crystal & space group & case & functional & result \\
\hline
cubic copper & Fm-3m, #225 & interstitial helium diffusion, at the highest-energy saddle point for 3D diffusion, He coordinated by 3 Cu & r²SCAN & energy ħω of the lower of the two He modes transverse to the diffusion path (frozen lattice) 65 meV; ħω of He (stiffer of two modes perpendicular to the path, fixed host) 65 meV \\
cubic ruthenium monoaluminide & Pm-3m, #221 & bound He–vacancy pair, with the vacancy on the Ru site,, He adjacent to 8 Al and 6 Ru & r²SCAN & energy quantum of the softest of the three localised helium vibrations with the host held fixed 55 meV; second-lowest of the three local vibrational mode energies of He (host atoms fixed) 55 meV; highest He vibrational frequency ħω in the rigid-lattice approximation 55 meV \\